Compound, Space group, System, Method, Remark, ⁶⁷Zn Fermi contact parameter a [MHz], Axial hyperfine parameter b(⁶⁷Zn) (where A∥ = a + 2b) [MHz]
zincite (ZnO), -, "native O interstitial, charge +1, spin 1/2, about C1 symmetry, nucleus: Zn with 4 O at 1.91 to 2.07 Å, 2.07 Å from the atom with the most spin, mean of 2 alike", r2SCAN on HSE06 geometries, the isotropic part lacks core polarization, -8.35, 1.70
InGaZnO4, P2/m, "Si on Ga's site next to a vacancy of Ga, Ga and Zn ordered in rows, charge -1, spin 1/2, about C1 symmetry, nucleus: Zn with 4 O at 1.97 to 2.00 Å, 2.0 Å from the atom with the most spin", DD-PBE0 on HSE06 geometries, this charge is never the stable one; the isotropic part lacks core polarization, -15.6, -1.23
diamond cubic Si, -, "pair made of a Zn substitutional and an As substitutional, charge 0, spin 1/2, about Cs symmetry, nucleus: Zn with 3 Si at 2.34 to 2.42 Å and 1 As at 2.45 Å, part of the defect, 2.41 Å from the atom with the most spin", DD-PBE0 on HSE06 geometries, the isotropic part lacks core polarization, -13.7, 9.04